First-principles data

Q: What does GGA-PBE give for Mg2ScGa3O8 in Cm (+1.5% biaxial strain in the (001) plane)?
A: The lattice constant a is 17.31 Å, the lattice constant b is 3.335 Å, the lattice constant c is 5.615 Å, the density is 4.446 g/cm³, the mean distance to the nearest neighbour is 1.978 Å and the shortest distance from Ga to its first shell of neighbours is 1.884 Å.

Q: What does PBE+U give for Eu2SmGa11 in C2/m, #12?
A: The lattice constant a is 11.06 Å, the lattice constant b is 12.97 Å, the lattice constant c is 4.403 Å and the β of the conventional cell is 113.2 °.

Q: What does PBE+D3(BJ) give for SbVSe4 in P-6m2 (+0.5% uniaxial strain along [11-20])?
A: The lattice constant a is 3.466 Å, the lattice constant c is 12.83 Å, the density is 6.057 g/cm³, the mean distance to the nearest neighbour is 2.653 Å, the shortest distance from Sb to its first shell of neighbours is 2.776 Å and the longest distance from Sb to its first shell of neighbours is 2.778 Å.

Q: What does GGA-PBE give for chalcopyrite cadmium silicon diarsenide (+1.5% isotropic strain within the (001) plane)?
A: The lattice constant a is 6.069 Å, the lattice constant c is 10.89 Å, the density is 4.807 g/cm³, the mean distance to the nearest neighbour is 2.475 Å, the shortest distance from As to its first shell of neighbours is 2.402 Å and the longest distance from As to its first shell of neighbours is 2.696 Å.
As measured, unstrained CdSiAs2 (chalcopyrite, I-42d) has a = 5.884, c = 10.882 Å (298 K) and a density of 5.12 g/cm³ (from lattice constants).